Computed values

| compound | symmetry | system | theory | remark | result |
|---|---|---|---|---|---|
| gas-phase abstraction Ir(EtCp)(chd) + OH → Ir(cyclo[C(CHCH3)CHCHCHCH])(chd) + H2O | - | chd: 1,3-cyclohexadiene | PBE0-D3(BJ)//ωB97X-D3(BJ) | the same calculation in ωB97M-V missed its lab check on activation energies | activation enthalpy at 298 K (from separated reactants, doublet path) -30.0 kJ/mol |
| gas-phase reaction Mo(CO)5 + Si(NH2)(OSiH3)3 → MoH(NHSi(OSiH3)3)(CO)5 | - | second reactant: a molecular model of an amino group on oxide; surface modeled: silicon oxynitride | PW6B95-D3(BJ)//ωB97X-D3(BJ) | not checked against measurements | activation enthalpy at 298 K (from separated reactants, singlet path) 82.8 kJ/mol |
| bare (111) face of copper | - | tetrakis(dimethylamido)hafnium adsorbed on a full inhibitor layer of pyrrole (bound by pyrrole → C4H4N* + ½ H2; 4.0 per nm²), 1.48 nm² cell, gas at 10 Pa | transition-state theory on optB88-vdW//r²SCAN+rVV10 | not checked against measurements; with estimated vibrations | log10 of the equilibrium fractional coverage by the intact molecule, ignoring reactions (250 °C) -5.9 |
| cubic molybdenum (Mo) | Im$\bar{3}$m | aluminum as a solute on the (110) face, unreconstructed, with the step along [1-11], on the vicinal (5 4 -1) surface with terraces 11.5 Å wide, one Al per 8.1 Å of step | r²SCAN+rVV10 on rescaled PBEsol geometries | not checked against measurements | binding energy to the step (from its best terrace site to its best step site, positive if it gathers at steps) 0.10 eV; change in the step energy per length (on moving the Al from the terrace to the step) -12 meV/Å; log10 of the ratio of its best step site's occupancy to its best terrace site's (dilute Boltzmann estimate at 25 °C) 1.7; log10 of the ratio of its best step site's occupancy to its best terrace site's (dilute Boltzmann estimate at 200 °C) 1.1; log10 of the ratio of its best step site's occupancy to its best terrace site's (dilute Boltzmann estimate at 400 °C) 0.8 |
| methylated amorphous SiO2 (a model of SiOCH), with 2.8 Si-CH3 and 1.4 OH per nm² | - | reaction O-H* + Hf(NEtMe)4 → O-Hf(NEtMe)3* + HNEtMe (Hf(NEtMe)4 = tetrakis(ethylmethylamido)hafnium), 1.45 nm² cell | optB88-vdW//r²SCAN+rVV10 | not checked against measurements; one patch of a glass that a learned potential made; the slab may have a lower form | reaction energy (from the separated reactants to the adsorbed products) -2.77 eV; reaction energy (from the separated reactants to the separated products) -1.60 eV; reaction energy (from the separated reactants to the separated products, with the surface annealed) -1.78 eV; desorption energy of the gaseous product 1.17 eV |
| *SiClF → *SiF + *Cl on Mo$_5$Si$_3$(110) (Si-terminated) | - | - | r²SCAN+rVV10//rev-vdW-DF2 | not checked against measurements | reaction energy (each species adsorbed separately) -0.25 eV |
| first TS of Si-N bond scission by NH$_3$ in aqueous solution (Si(NHSiH$_3$)$_2$(OH)-NHSiH$_3$ cluster model of silicon nitride) | - | 3 further explicit waters, etchant at 1 mol/L, associative path; at this point: Si-N forms | ωB97M-V/SMD//B3LYP-D4 | - | Si-N Wiberg bond order (bond to the leaving group) 0.45; intrinsic atomic orbital charge on the central Si 1.74 e; intrinsic atomic orbital charge on the leaving N -0.93 e; Si-N Wiberg bond order (forming bond) 0.17 |
| As substituting for Si at the coincidence interface of C54 TiSi2(001) with Si-terminated 3C-SiC(111) | - | one solute atom per 0.59 nm², matched at 3:7 surface cells, rotated by 10.7°, SiC strained by 1.6% and 1%, with a the shortest axis and c the longest | DFT-r2SCAN | not checked against measurements; an idealized interface, with no sites tried inside the SiC | free-surface segregation energy from a substitutional site in bulk TiSi2 (negative if bound) (solute on the TiSi2 fracture surface) -0.88 eV |
| wurtzite AlN alloyed with Mg and Zr at 16.7% and 16.7% of the cation sites, respectively | - | (0001) film at +2% biaxial strain, one quasi-random Al32Mg8Zr8N48 cell | DFT-r2SCAN | not checked against measurements | static permittivity perpendicular to c (at fixed strain) 9.76; static permittivity along c (at fixed strain) 14.21 |
| gas-phase reaction Rh(iPr-amd)(CO)2 + NH3 → Rh(NH2)(CO)2 + HiPr-amd | - | iPr-amd: N,N'-diisopropylacetamidinato | r²SCAN-D4//PBE0-D3(BJ) | not checked against measurements | reaction enthalpy at 298 K 135.9 kJ/mol |
| amorphous Ga-Zn oxide (Ga:Zn = 1:5) | - | O atom (bonded to 1 Ga and 3 Zn; to 1 Ga and 2 Zn without the defect; 3.23 Å from the defect) at interstitial H (charge -1; as H on metal; nearest metals Zn at 1.6 Å, Zn at 2.7 Å, Zn at 2.8 Å, Zn at 3.0 Å and Zn at 3.2 Å) | DFT-r2SCAN | not checked against measurements; a learned potential made the glass; usually not the lowest form at this charge; includes a lasting rearrangement of the glass; without the cell's charged background, about 0.2 eV higher per unit of positive charge; with the core hole its sign may differ | initial-state O 1s binding-energy shift (relative to its element's mean in the defect-free film) -0.21 eV; initial-state O 1s binding-energy shift (relative to the same atom without the defect) 0.08 eV |
| orthorhombic titanium disilicide (TiSi$_2$) | Cmcm | $\mathrm{H_{i}}$, most stable site, H next to 2 Si and 2 Ti, H taken from H2 gas | DFT-r2SCAN | not checked against measurements | solution energy (without zero-point energy) 1.13 eV; solution energy (with zero-point energy) 1.19 eV |
| underdense amorphous InGaZnO$_4$ of density 5.24 g/cm³ | - | O atom (bonded to 2 In and 1 Ga at 1.79 to 2.12 Å), defect-free, quenched sample 3 | HSE06 on r²SCAN geometries | such values missed their lab check; a learned potential made the glass | quadrupole coupling C_Q of ¹⁷O 5.35 MHz |
| HfSiO$_4$ in non-crystalline form | - | one Ar atom, at one cell's bottleneck, in a ring of 4 Hf, 2 Si and 6 O atoms, centred 2.01 Å from the nearest atom of the undisturbed glass, closest contact Ar to O 2.61 Å | r²SCAN on r²SCAN+rVV10 geometries | not checked against measurements; a learned potential made the glass; the top is approximate, as no saddle converged | barrier to permeation (highest point of the easiest path through the glass, relative to the free gas) 1.72 eV; barrier to diffusion (highest point of the easiest path through the glass, relative to the lowest site) 1.84 eV |
| dissociation of Ru(acac)(CO)* into Ru(CO)* and acac* on the Ru(10$\bar{1}$5) surface | - | acac: acetylacetonate | harmonic transition-state theory on r²SCAN+rVV10//rev-vdW-DF2 | the same calculation in rev-vdW-DF2 missed its lab check on barriers; the barrier may be too low, as DFT didn't follow the whole path | log10 of the forward rate constant in s⁻¹ (200 °C) 6.6; log10 of the forward rate constant in s⁻¹ (300 °C) 7.6; log10 of the forward rate constant in s⁻¹ (400 °C) 8.3; log10 of the backward rate constant in s⁻¹ (300 °C, per site at unit coverages) 6.4 |
| hexagonal gallium nitride (GaN) | P6$_3$mc | tin at a substitutional gallium site at the extrinsic stacking fault on the (0001) plane, charge +1 | HSE06 on r²SCAN geometries | not checked against measurements | segregation energy (on the site nearest the fault plane, negative if bound, from the side of the polar fault on which the guest's energy is lower) 0.104 eV; segregation energy (on the lowest site near the fault, negative if bound, from the side of the polar fault on which the guest's energy is lower) 0.005 eV |
| wurtzite GaN with Sc on 16.7% of the cation sites | - | (0001) film at +2% biaxial strain, one quasi-random Ga40Sc8N48 cell, single domain | r²SCAN+rVV10 | not checked against measurements | piezoelectric constant e33 1.68 C/m²; piezoelectric constant e31 -0.35 C/m²; piezoelectric constant e15 -0.18 C/m²; piezoelectric constant e31,f of a clamped film -1.02 C/m² |
| Si-rich hydrogenated amorphous silicon nitride (a-SiN:H, 13 at.% H, Si$_{52}$N$_{56}$H$_{16}$ supercell) | - | reaction Si-N + H2O → Si-OH + H-N of one molecule with one Si-N bond, at one 1.75 Å bond picked as typical, with the attacked Si bonded to 1 H and 3 N, and the leaving N to 3 Si at angles of 108° and 125° to the bond | PBE0-D3(BJ) on r²SCAN+rVV10 geometries | barely checked against measurements; the glass is a bond-switching model; probably about 0.2 eV too low, to judge by coupled cluster on molecules; the attacked bond doesn't fully break | transition-state energy (relative to the free gas and the empty glass) 1.32 eV |
| gas-phase electron-impact dissociative ionization e + SnF$_2$Cl$_2$ → SnF$_2$Cl⁺ + Cl + 2e | - | - | ωB97M-V//ωB97X-D3(BJ) | not checked against measurements | thermochemical threshold energy at 0 K 13.09 eV |
| zinc-blende gallium arsenide | - | $\mathrm{O_{i}}$, charge -2, atom: As with 4 Ga at 2.42 to 2.45 Å and 1 O at 2.97 Å, 3.0 Å from the defect | HSE06 ΔSCF on r²SCAN geometries | such values missed their lab check; one k-point can split like atoms by about 0.3 eV | core-level As 3d binding-energy shift (relative to the perfect crystal) -0.70 eV |
| clean TiN(100) surface | - | reaction [C4H9O3P]H* + MoCl5 → [C4H9O3P]MoCl4* + HCl at a full inhibitor layer of butylphosphonic acid (bound by BuPO3H2 → PC4H10O3* + ½ H2; 5.6 per nm²), 1.78 nm² cell | optB88-vdW//r²SCAN+rVV10 | not checked against measurements; from a constrained structure, not a true saddle | transition-state energy (relative to the separated reactants) 5.19 eV |
| clean AlN(10$\bar{1}$0) surface | - | Zr atom (bonded to 4 Cl, and to 2 N of the surface) of intact adsorbed ZrCl4, coverage 1.08 per nm² | PBEsol ΔSCF on r²SCAN+rVV10 geometries | its lab check passed, but had no case like this; its calibration, in a metal, may not carry over; less sure, as electrons probably drifted into a level that the hole pulls down; less sure for a transition metal in a compound | core-level Zr 3d5/2 binding energy (from the vacuum level of the adsorbate-free surface, calibrated to one measured line) 186.85 eV |
| gaseous ZrOI2 | - | name: diiodooxozirconium | PBE0-D3(BJ)//ωB97X-D3(BJ) | not checked against measurements; probably a little low, as the bonds to iodine come out too short | vertical electron affinity 2.09 eV; anion vertical detachment energy 2.34 eV |
| monoclinic ordered Ga$_{0.125}$Al$_{0.875}$N | Cm | $\mathrm{P_{Al}}$, an ordered alloy, on the 4b site with 4 N neighbours at a mean 1.89 Å | DFT-r2SCAN | - | Bader charge of the P atom (defect charge +2) 3.49 e; Bader charge of the P atom (defect charge 0) 1.94 e; Bader charge of the P atom (defect charge -2) 0.46 e |